Computed values

## trigonal SnMoSe3Te in P3m1, I_Te defect, 1/4 substitution
LDA results
density of states within about 0.4 eV of the Fermi energy: 0.408 states/eV per atom